Calculated properties

monoclinic Ga2O3, defect pair of a substitutional Zr impurity at the Ga site and a substitutional Li impurity at the Ga site, q = 0, S = 1/2, 4-fold and 6-fold coordinated Ga sites with mean O–Ga distances of 1.84 and 2.00 Å, approximate C1 symmetry
functional: PBEsol on HSE06 geometries
net spin on all the Ga atoms: -0.02 electrons
net spin on all the Li atoms: 0.00 electrons
net spin on all the O atoms: 1.02 electrons
net spin on all the Zr atoms: 0.00 electrons

argutite (GeO2), defect pair of a substitutional Ga impurity at the Ge site and a substitutional Ga impurity at the Ge site, net charge 0, S = 1 spin state, roughly Cs-symmetric
functional: PBEsol on HSE06 geometries
remark: not a gapped ground state in this method
net spin on all the Ga atoms: -0.01 electrons
net spin on all the Ge atoms: -0.05 electrons
net spin on all the O atoms: 2.06 electrons

wurtzite GaN, substitutional Pt impurity at the Ga site, charge state -1, S = 1, approximately C_3v symmetry
functional: PBEsol on HSE06 geometries
net spin on all the Ga atoms: 0.13 electrons
net spin on all the N atoms: 0.85 electrons
net spin on all the Pt atoms: 1.02 electrons

rock salt MgO, defect pair of a substitutional Ga impurity at the Mg site and a substitutional Ga impurity at the Mg site, paramagnetic S = 1/2 center, net charge -1, roughly C2h geometry
functional: HSE06
remark: this charge is never the stable one
net spin on all the Ga atoms: 0.52 electrons
net spin on all the Mg atoms: 0.02 electrons
net spin on all the O atoms: 0.46 electrons

zinc blende GaP, defect pair of a vacant P site and a substitutional Si impurity at the Ga site, q = +1, S = 1/2, approximate Cs symmetry
functional: r2SCAN on HSE06 geometries
remark: this charge is never the stable one
net spin on all the Ga atoms: 0.30 electrons
net spin on all the P atoms: 0.32 electrons
net spin on all the Si atoms: 0.38 electrons

bixbyite In2O3 (Ia-3, cubic), defect pair of a substitutional Mg impurity at the In site and a substitutional Ga impurity at the In site, q = 0, S = 1/2, 6-fold and 6-fold coordinated In sites with mean O–In distances of 2.18 and 2.19 Å, approximate C1 symmetry
functional: PBEsol on HSE06 geometries
remark: a lower, rearranged state exists
net spin on all the Ga atoms: -0.01 electrons
net spin on all the In atoms: -0.01 electrons
net spin on all the Mg atoms: -0.01 electrons
net spin on all the O atoms: 1.02 electrons

monoclinic ZrO2 (P21/c), Ga on Zr's site next to a vacancy of O, charge -2, spin 1/2, on the O site with 3 Zr at a mean 2.09 Å, about C1 symmetry
functional: PBEsol on HSE06 geometries
net spin on all the Ga atoms: 0.06 electrons
net spin on all the O atoms: 0.30 electrons
net spin on all the Zr atoms: 0.64 electrons

InGaZnO4 (P2/m), Tc on Ga's site, Ga and Zn ordered in rows, charge +1, spin 3/2, about Cs symmetry
functional: HSE06
net spin on all the Ga atoms: 0.04 electrons
net spin on all the In atoms: 0.01 electrons
net spin on all the O atoms: 0.60 electrons
net spin on all the Tc atoms: 2.33 electrons
net spin on all the Zn atoms: 0.02 electrons